First-principles data

We ran HSE06 on Ni$_7$Ge$_2$Si [I4/mmm, tetragonal] and found that its mean density of states in a window of roughly ±0.2 eV centred on E$_F$ is 0.301 states/eV per atom.
When a neutral B interstitial in YbNi$_2$Ge$_2$ [I4/mmm, tetragonal] (supercell of 25 atoms) is calculated with r²SCAN+rVV10 (remark: doubtful: the average over energy may be far from the value at the Fermi level itself, and can even change the other way), the mean density of states in a window of roughly ±0.4 eV centred on E$_F$ is 2.303 states/eV per atom.
When a neutral As-site vacancy (next to 2 Cd and 2 Zn) in CsCdZn$_3$As$_3$ [Pmm2, orthorhombic] (32 atoms per supercell, pure elements as reference) is calculated with HSE06, the E$_{form}$ is 1.79 eV.
We ran HSE06 on the (010) zinc selenide surface [Pmmn, orthorhombic] (6.1 Å thick film) and found that its calculated smallest direct gap is 2.857 eV. In experiments on bulk ZnSe (F-43m), the band gap is 2.69 eV.
When the (100) Sr$_2$Ti$_2$As$_2$OF$_2$ surface [I4/mmm, tetragonal] (8.0 Å thick film) is calculated with LDA, the EA is 2.52 eV.
We ran r2SCAN on the (110) ordered Ge$_{0.25}$Si$_{0.75}$ surface [I$\bar{4}$2d, tetragonal] (hydrogen-terminated film, 3.9 Å thick) and found that its EA is 2.81 eV.
When Sc5Ni4Zn [P4/mmm] is calculated with SevenNet-0 (machine-learned potential), the Voigt–Reuss–Hill shear modulus is 19.55 GPa, the E$_{VRH}$ is 54.89 GPa, the C11 is 124.3 GPa, the C12 is 83.77 GPa, the C13 is 82.34 GPa and the C33 is 112.5 GPa.
We ran r2SCAN on disilicon carbide [I$\bar{4}$m2, tetragonal] and found that its mean density of states in a window of roughly ±0.2 eV centred on E$_F$ is 0.112 states/eV per atom.
When Rb5AuO2Te [P4/mmm] is calculated with PBEsol, the median photon energy hν for optical transitions is 5.451 eV.
When tetragonal ClFeMoO4 [#129] is calculated with HSE06 (remark: not the ground state), the net spin moment is 0.71 μ_B/atom.
When a N dopant on an O site in NaLiSeO$_4$ [I$\bar{4}$, tetragonal] (25% N doping) is calculated with r²SCAN+rVV10, the net spin magnetic moment per cell is 1 μ_B and the maximum atom-resolved spin moment is 0.583 μ_B.
When a neutral O-site vacancy (2-fold site) in a sheet of WMo$_2$O$_8$ (33 atoms per supercell, pure elements as reference) is calculated with PBEsol, the E$_{form}$ is 4.90 eV.
When the (100) BaCaZnP$_2$ surface [Cmc2$_1$, orthorhombic] (6.3 Å thick film) is calculated with optPBE-vdW, the ionization potential is 3.75 eV.
We ran r2SCAN on LaZnSi [Cmcm] and found that its bulk modulus B$_0$ is 81 GPa.
When VNi [P4/nmm] is calculated with MEAM (force field), the lowest zone-center optical phonon frequency (negative if imaginary) is 197.7 cm-1.
We ran HISS on Tl2Cu2SnSe4 [Fmm2] and found that its calculated band gap is 1.13 eV.
When a neutral Zn-site vacancy (site 2 of 3) in La$_2$CuZn$_4$Al$_3$ [P$\bar{4}$m2, tetragonal] (supercell of 30 atoms) is calculated with SG4, the mean density of states in a window of roughly ±0.4 eV centred on E$_F$ is 0.560 states/eV per atom.
We ran DD-PBE0 on silica [Ama2, orthorhombic] and found that its calculated widest gap in the density of states around E$_F$ is 10.56 eV and its calculated energy separation between the highest filled and lowest empty states is 10.56 eV. Experiment gives SiO2 (phase not stated) a band gap of 9.0 eV (300 K).
When a Mn dopant on a Ge site in germanium disulfide [P4$_2$/nmc, tetragonal] (sublattice concentration 1/8) is calculated with r²SCAN+D3(BJ), the net spin magnetic moment per cell is 3.002 μ_B and the maximum atom-resolved spin moment is 3.513 μ_B.
When the (001) Pt$_6$Cu$_5$Sb surface [Immm, orthorhombic] (11.9 Å thick film) is calculated with r²SCAN+SOC, the work function is 5.09 eV.
When NiCu$_5$Al$_4$ [Cm, monoclinic] is calculated with PET-OMat-S (machine-learned potential), the bulk modulus B$_0$ is 120 GPa.
When ordered Al$_{0.5}$Ga$_{1.5}$SSe$_2$ [P1, triclinic] is calculated with PBEsol (remark: doubtful: it relaxed to a cell whose proportions differ from the given one's by over 8%), the polycrystalline longitudinal sound velocity is 3.729 km s⁻¹, the speed of sound (shear waves, polycrystal) is 2.198 km s⁻¹ and the θ$_D$ from elastic constants is 252.6 K.
When HfCo4Ge6 [I-42m] is calculated with PBEsol, the C33 is 282.0 GPa, the C44 is 73.67 GPa, the ν (Hill average) is 0.320, the polycrystalline longitudinal sound velocity is 5.237 km s⁻¹, the speed of sound (shear waves, polycrystal) is 2.696 km s⁻¹ and the θ$_D$ from elastic constants is 369.1 K.
We ran r2SCAN on an I dopant on a Te site (site 1 of 3) in Ba$_2$AlTe$_4$ [P2$_1$/m, monoclinic] (sublattice concentration 1/16) (remark: doubtful) and found that its mean density of states in a window of roughly ±0.4 eV centred on E$_F$ is 0.121 states/eV per atom.